DFT results

DFT-HSE06 run on SnB₂TiO₆ (No. 148), Hf substitutional on Ti (HfTi), 1 in 4 finished: calculated width of the largest electronic gap close to E_F = 3.380 eV, calculated electronic gap between occupied and empty levels = 3.380 eV
DFT-PBEsol run on Pb₃CdS₄ (No. 221) finished: formation enthalpy = -0.50 eV atom⁻¹
DFT-r2SCAN run on chalcopyrite CuInS2 (I-42d), Ge substituting for Cu, 1 in 8 finished: substitution energy E_sub = 2.74 eV
DFT-r2SCAN run on HfTiMoCo(110) slab (No. 216), 8.8 Å film finished: WF = 4.32 eV
PET-OMat-S (machine-learned potential) run on TiCuAl (No. 187) finished: modulus of rigidity (Hill average) = 67.50 GPa, Hill-averaged Young's modulus = 168.7 GPa, elastic stiffness c11 = 221.2 GPa, elastic stiffness c12 = 70.76 GPa, elastic stiffness c13 = 68.66 GPa, elastic stiffness c33 = 161.8 GPa
DFT-HSE06 run on δ-Pd2Al3 (P-3m1), Hf substituting for Al (6-fold site), 1 in 27 finished: electronic density of states near the Fermi level (within about 0.4 eV) = 0.204 states/eV per atom
DFT-HSE06 run on RaCrS₂, slab model of the (001) surface, about 9 Å thick (on the ordered crystal's own axes), with Te for the outermost S finished: net magnetic moment μ = 1.00 μB/atom
DFT (LDA) run on InGeTe3 (P-31m), sheet, 4 layers (remark: doubtful) finished: m_h* (harmonic average over directions) = 0.306 m_0